Calculated properties

Formula  Symmetry  Case  Functional  Remark  Result
MgZnO2  Pmc21  Al interstitial defect, ordered alloy  r2SCAN with HSE06 band edges  a lower state may be missing; an unsure finite-size correction; such peaks were too low in GaN  PL band maximum ħω_max for radiative capture of a VBM hole in charge state +1 1.73 eV
InAlP2  P-4m2  interstitial Ta  r2SCAN with HSE06 band edges  a lower state may be missing; such peaks were too low in GaN  PL peak position for radiative electron capture by the +2 charge state 1.01 eV